DyNaSe2 in R-3m, No. 166, As on the Se site by the study of a defect (r²SCAN+rVV10, against HSE06's band edges, with one trapped carrier's self-interaction removed) => defect formation energy for a midgap Fermi level, minimized over the allowed atomic chemical potentials 0.86 eV
platinum disulfide (PtS2) in P-3m1, No. 164, Zn at an interstitial site by the study of a defect (r²SCAN+rVV10, against HSE06's band edges) => defect formation energy for a midgap Fermi level, minimized over the allowed atomic chemical potentials 2.57 eV, ΔEf of the interstitial (EF at mid-gap, μ of the pure element) 0.91 eV
Li2Ga2TeSe3 in C2, interstitial H by the study of a defect (r²SCAN, against HSE06's band edges) => defect formation energy for a midgap Fermi level, minimized over the allowed atomic chemical potentials 1.94 eV
BeSiAsP in Cc, No. 9, Na on the Be site by the study of a defect (r²SCAN, against HSE06's band edges) => defect formation energy for a midgap Fermi level, minimized over the allowed atomic chemical potentials 2.49 eV
YAl3N4 in Cm, Cu on Al's site by the study of a defect (r²SCAN, against HSE06's band edges) => defect formation energy for a midgap Fermi level, minimized over the allowed atomic chemical potentials 2.49 eV
Sn3GeO5 in P21, No. 4, Li on the Sn site by the study of a defect (r²SCAN, against HSE06's band edges, with one trapped carrier's self-interaction removed) => defect formation energy for a midgap Fermi level, minimized over the allowed atomic chemical potentials -0.09 eV
PbS2 in I4/mcm, interstitial Pd by the study of a defect (r²SCAN, against HSE06's band edges) => defect formation energy for a midgap Fermi level, minimized over the allowed atomic chemical potentials 1.85 eV, ΔEf of the interstitial (EF at mid-gap, μ of the pure element) 0.82 eV
MgZnSe2 in Pmn21, Ge on Se's site by the study of a defect (r²SCAN+rVV10, against HSE06's band edges) => defect formation energy for a midgap Fermi level, minimized over the allowed atomic chemical potentials 2.63 eV, defect formation energy E_f (most stable site, EF at mid-gap, growth conditions favoring the defect) 2.63 eV
SnIn5Sb3Te in P1, No. 1, Se at an interstitial site by the study of a defect (r²SCAN+rVV10, against HSE06's band edges) => defect formation energy for a midgap Fermi level, minimized over the allowed atomic chemical potentials 2.00 eV, ΔEf of the interstitial (EF at mid-gap, μ of the pure element) 0.66 eV
ordered CdSe0.2S0.8 in R3m, No. 160, C on the S site by the study of a defect (r²SCAN+rVV10, against HSE06's band edges) => defect formation energy for a midgap Fermi level, minimized over the allowed atomic chemical potentials 4.84 eV
CdMgGe2As4 in I-4, No. 82, Cd self-interstitial by the study of a defect (r²SCAN+rVV10, against HSE06's band edges) => defect formation energy for a midgap Fermi level, minimized over the allowed atomic chemical potentials 2.28 eV, ΔEf of the interstitial (EF at mid-gap, μ of the pure element) 1.93 eV
ordered Ge0.125Si0.875O2 in P3121, No. 152, Ag at an interstitial site by the study of a defect (r²SCAN, against HSE06's band edges) => defect formation energy for a midgap Fermi level, minimized over the allowed atomic chemical potentials 2.27 eV, ΔEf of the interstitial (EF at mid-gap, μ of the pure element) 2.27 eV
Ga2SnO4 in Ama2, interstitial Cl by the study of a defect (r²SCAN, against HSE06's band edges) => defect formation energy for a midgap Fermi level, minimized over the allowed atomic chemical potentials 1.19 eV, ΔEf of the interstitial (EF at mid-gap, μ of the pure element) -0.53 eV
yttrium scandate (YScO3) in Ibca, No. 73, Ni at an interstitial site by the study of a defect (r²SCAN, against HSE06's band edges) => defect formation energy for a midgap Fermi level, minimized over the allowed atomic chemical potentials 2.30 eV, ΔEf of the interstitial (EF at mid-gap, μ of the pure element) 2.30 eV
ilmenite-type magnesium titanate, Bi on the Ti site by the study of a defect (r²SCAN, against HSE06's band edges) => defect formation energy for a midgap Fermi level, minimized over the allowed atomic chemical potentials 1.49 eV
rock-salt zinc oxide, Cl at an interstitial site by the study of a defect (r²SCAN, against HSE06's band edges) => defect formation energy for a midgap Fermi level, minimized over the allowed atomic chemical potentials 6.57 eV, ΔEf of the interstitial (EF at mid-gap, μ of the pure element) 5.37 eV
In2WO6 in P212121, interstitial Be by the study of a defect (r²SCAN, against HSE06's band edges, with one trapped carrier's self-interaction removed) => defect formation energy for a midgap Fermi level, minimized over the allowed atomic chemical potentials -0.56 eV, ΔEf of the interstitial (EF at mid-gap, μ of the pure element) -4.22 eV
antimony triazide (Sb(N3)3) in P-1, No. 2, Y on the Sb site by the study of a defect (r²SCAN+rVV10, against HSE06's band edges) => defect formation energy for a midgap Fermi level, minimized over the allowed atomic chemical potentials -2.22 eV
4H-tin disulfide, Fe on the Sn site by the study of a defect (r²SCAN+rVV10, against HSE06's band edges) => defect formation energy for a midgap Fermi level, minimized over the allowed atomic chemical potentials 1.21 eV
ScGa3N4 in Cm, interstitial Ag by the study of a defect (r²SCAN, against HSE06's band edges) => defect formation energy for a midgap Fermi level, minimized over the allowed atomic chemical potentials 4.45 eV, ΔEf of the interstitial (EF at mid-gap, μ of the pure element) 4.45 eV
In5AgS8 in F-43m, No. 216, P on the S site by the study of a defect (r²SCAN, against HSE06's band edges) => defect formation energy for a midgap Fermi level, minimized over the allowed atomic chemical potentials 1.40 eV
α-niobium dioxide in I41/a, No. 88, Ga at an interstitial site by the study of a defect (r²SCAN, against HSE06's band edges) => defect formation energy for a midgap Fermi level, minimized over the allowed atomic chemical potentials 2.67 eV, ΔEf of the interstitial (EF at mid-gap, μ of the pure element) 2.63 eV
lead sulfide (PbS) in Cmcm, No. 63, Cl at an interstitial site by the study of a defect (r²SCAN+rVV10, against HSE06's band edges) => defect formation energy for a midgap Fermi level, minimized over the allowed atomic chemical potentials 1.50 eV, ΔEf of the interstitial (EF at mid-gap, μ of the pure element) -0.04 eV
rhenium ditelluride (ReTe2) in P-1, No. 2, Mn at an interstitial site by the study of a defect (r²SCAN+rVV10, against HSE06's band edges) => defect formation energy for a midgap Fermi level, minimized over the allowed atomic chemical potentials 2.20 eV, ΔEf of the interstitial (EF at mid-gap, μ of the pure element) 1.31 eV